{"formula": "orthorhombic VTiGe2", "sg": "#71", "case": "(1 0 0)-oriented surface, 7.1 Å thick", "xc": "PBEsol", "work function φ [eV]": 4.1}
{"formula": "CaSn3SeS3", "sg": "P4/mmm", "xc": "PBEsol", "formation energy per atom [eV/atom]": -0.9}
{"formula": "Sc2V", "sg": "P-6m2", "case": "(11-20) surface, 11.7 Å film", "xc": "PET-OMat-S (machine-learned potential)", "surface energy σ [J/m^2]": 1.2}
{"formula": "orthorhombic MoCr2Ge6", "sg": "#21", "case": "(0 0 1)-oriented surface, 13.4 Å thick", "xc": "PBE", "remark": "doubtful", "work function φ [eV]": 4.4}
{"formula": "AlTaO4", "sg": "P2/c", "case": "(001) surface, 4.9 Å film", "xc": "CHGNet 0.3.0 (machine-learned potential)", "surface energy σ [J/m^2]": 0.9}
{"formula": "α-Al2O3", "sg": "R-3c", "case": "H substituting for O, 1 in 24", "xc": "PBE", "a-axis lattice constant [Å]": 4.802, "lattice parameter c [Å]": 13.27, "average distance from the impurity site to the 4 nearest atoms [Å]": 1.993, "relative change in mean atomic volume [%]": 1.019}
{"formula": "fcc aluminium", "case": "(3 1 1)-oriented surface, 8.5 Å thick", "xc": "WC", "remark": "doubtful: it includes the strain energy of another functional's geometry", "surface energy σ [J/m^2]": 1.1, "experimental value": "Al (Fm-3m): mean surface energy 0.98 J/m² (solid-vapor surface)"}
{"formula": "monoclinic CoAl5", "sg": "#10", "case": "(0 0 1)-oriented surface, 13.0 Å thick", "xc": "PBE", "work function φ [eV]": 4.1}
{"formula": "tetragonal LaBi2O4Cl", "sg": "#123", "case": "neutral interstitial chlorine, calculated in a cell of 32 atoms", "xc": "PBEsol+D3(BJ)", "remark": "doubtful", "total magnetic moment per cell [μB]": 0.001, "maximum site-projected spin moment [μB]": 0.000}
{"formula": "trigonal Cu2Al3", "sg": "#164", "case": "mercury substitutional on aluminum (11-fold site), biaxial ε∥ = +1.6% on (0001), doping level 1/27", "xc": "PET-OMat-S (machine-learned potential)", "substitution energy E_sub [eV]": 0.5}
{"formula": "hexagonal alpha-dialuminum trisulfide", "case": "chlorine substitutional on sulfur (site 2 of 3), 1 out of 18", "xc": "MACE-MPA-0 (machine-learned potential)", "substitution energy E_sub [eV]": -0.2}
{"formula": "NaNbSeS", "sg": "P-6m2", "case": "(11-20) surface, 6.8 Å film", "xc": "PBE", "EA [eV]": 3.0}